We ran DFT (r2SCAN) on an O atom (bonded to 3 Ga; 3.21 Å from the defect) at interstitial H (charge +1; as a hydroxyl; nearest metals Ga at 2.3 Å, Zn at 2.3 Å, Ga at 2.7 Å, Ga at 3.0 Å and Ga at 3.6 Å) in amorphous Ga-Zn oxide (Ga:Zn = 5:1) (remark: not checked against measurements; a learned potential made the glass; without the cell's charged background, about 0.2 eV higher per unit of positive charge; with the core hole its sign may differ) and found that its initial-state O 1s core-level binding energy shift relative to the O average in the defect-free film is 0.86 eV and its initial-state chemical shift of the O 1s XPS binding energy from the same atom's defect-free value is 0.20 eV.
We ran r²SCAN+rVV10 on the band of the bend of OH bonded to three Hf (the higher in wavenumber of 2 such; one mode per cell) at the reacting site after the step N-H* + HfCl4 → N-HfCl3* + HCl on amine-functionalized monoclinic HfO<sub>2</sub>(001) (3.8 bridging NH<sub>2</sub> per nm², 3.8 bridging OH per nm²) (lateral cell size 1.1 nm²) (remark: such values missed their lab check in r2SCAN+rVV10; the product may have lower forms) and found that its harmonic normal-mode frequency is 1000 cm^-1 and its harmonic wavenumber after deuteration (H → D) is 731 cm^-1.
When H<sub>2</sub>* on Si-terminated tetragonal MoSi<sub>2</sub>(112) with Cl* preadsorbed at 8.1 nm⁻² (simulation cell of 1.24 nm² in the surface plane) is calculated with r²SCAN+rVV10//rev-vdW-DF2 (remark: the same calculation in rev-vdW-DF2 missed its lab check on clean surfaces; the surface itself rearranges; the layer rearranges into a lower form than its reference; may include a further rebuilding of the surface), the chemisorption or physisorption energy (negative if bound) is -0.05 eV and the shift in adsorption energy vs. the clean surface (positive if weaker) is 0.00 eV.
We ran DFT (LDA) on a parallel bilayer of MgBr2 on GaSe in AbbA AbC stacking (stacking written from the bottom layer up, anion sites capitalized, lattice mismatch fully accommodated by strain) (remark: not checked against measurements) and found that its E − E(AbbA BcA) is 45.56 meV per unit cell, its vdW gap d<sub>vdW</sub> (atomic plane to atomic plane) is 3.800 Å and its ΔV (top vacuum − bottom vacuum) is 38.9 mV.
We ran r²SCAN+rVV10 on wurtzite AlN with Ca on 6.25% of the cation sites and compensating vacancies on 2.08% of the N sites (stress-free, one quasi-random Al45Ca3N47 cell, uniform polarization reversal through the layered hexagonal structure) (remark: not checked against measurements) and found that its barrier height for polarization switching is 188.3 meV per formula unit, its energy offset of the reversed-polarization state from the starting state, without dopant migration is -3.3 meV per formula unit and its ½ΔP on switching, c-axis component is 124.4 μC/cm².
We ran rev-vdW-DF2 on an ordered monolayer of the thiol C6H6S (R-SH → RS* + H*, R = phenyl, H* on a surface anion) on bare hexagonal La<sub>2</sub>O<sub>3</sub>(0001) (molecules packed at 3.74 per nm², 2 to a cell) (remark: this kind of calculation missed its lab check; such changes were mostly too negative; includes a rearrangement of the surface) and found that its work function change upon coating (vacuum level shift, no band bending) is 0.14 eV.
We ran LAK on r²SCAN+rVV10 geometries on 2H-WSe2 (P63/mmc) with Mn on 4.17% of the W sites (6.7×10²⁰ cm⁻³) (bulk layered crystal, periodic array of neutral dopants, at the undoped r2SCAN+rVV10 lattice, site symmetry mm2, no spin-orbit coupling) (remark: not checked against measurements; another form is close in energy, and other methods may prefer it; the valence band edge is ill-defined) and found that its ΔE on doping, lowest split VBM level (majority spin) is -0.217 eV, its majority-spin spectral weight of the lowest VBM sublevel is 57 %, its doping-induced energy shift of the second-lowest VBM sublevel, majority spin is 0.222 eV, its spectral weight of the next-to-lowest majority-spin level formed by the splitting of the top of the valence band is 25 %, its dopant-induced energy shift of the third-lowest component of the split VBM, majority-spin channel is 0.680 eV and its majority-spin spectral weight of the third-lowest split valence-band-edge level is 13 %.
When Ga-site Sb (Sb<sub>Ga</sub>) in gallium(III) phosphide (M<sub>tot</sub> = 0 μ_B at q = 0, M<sub>tot</sub> = 1 μ_B at q = -1) is calculated with hybrid DFT (HSE06), the mass-weighted displacement ΔQ between charge states 0 and -1 is 4.68 amu^½ Å and the max. atomic displacement, 0/-1 is 0.38 Å.